LaMnSnO5 [Pc] by r2SCAN+U => largest atomic magnetic moment 3.35 Bohr magnetons, magnetization 0.44 T, lowest energy among non-FM spin configurations, referenced to FM 0.8 meV per magnetic atom
Cu3MoO6 [P21/c] by r2SCAN => largest atomic magnetic moment 0.62 Bohr magnetons, magnetization 0.09 T, lowest energy among non-FM spin configurations, referenced to FM -60 meV per magnetic atom
CoNbF6 [P-1] by r2SCAN+U => largest atomic magnetic moment 2.62 Bohr magnetons, magnetization 0.00 T, lowest energy among non-FM spin configurations, referenced to FM -4 meV per magnetic atom
CaMnO(SeO3) [P1] by r2SCAN+U => largest atomic magnetic moment 4.19 Bohr magnetons, magnetization 0.07 T, lowest energy among non-FM spin configurations, referenced to FM -69 meV per magnetic atom